DFT results

With r2SCAN+rVV10, we obtain for the band of the rock of BH3 bonded to Si (2 modes per cell) at the reacting site after the step B2H6(g) → BH3* + BH3(g) (at an adatom and the nearest rest atom (bare Si and bare Si)) on clean Si(111)-2×2 with adatoms (1.5 nm² cell) (remark: not checked against measurements; this method's intensities are noisy on Si and Ge, and weak ones by twofold or more; the product may have lower forms) an integrated IR absorption intensity per cell, polarised along the surface normal of 0.1 km/mol.
Calculations on the band of the O-H stretch of OH bonded to Si (2 modes per cell) at the reacting site before the step O-H* + Hf(NEtMe)4 → O-Hf(NEtMe)3* + HNEtMe on α-cristobalite SiO₂(101) surface with 4.9 single silanol groups per nm² (1.6 nm² per periodic cell) with GGA-PBEsol (remark: not checked against measurements; rough, from few k-points) yield an IR intensity per cell summed over both in-plane directions of 790 km/mol.